DFT results

HSE06 on r2SCAN geometries predicts that an O atom (bonded to 1 In and 2 Zn at 1.89 to 2.14 Å) in amorphous In-Ga-Zn-O (In:Ga:Zn = 2:1:3) (defect-free, quenched sample 4) (remark: such values missed their lab check; a learned potential made the glass) has an oxygen-17 quadrupolar coupling C_Q of 3.58 MHz.